the Ti2WC3(01-12) surface (space group P-3m1) was studied in PET-MAD, where its adsorption energy of intact N2 from a machine-learned potential, with geometries optimized by the same potential equals -0.30 eV. Within PET-MAD, the Ce7In3O2(001) surface (space group I4/mmm) is found to have an adsorption energy of intact N2 from a machine-learned potential, with geometries optimized by the same potential of -1.17 eV.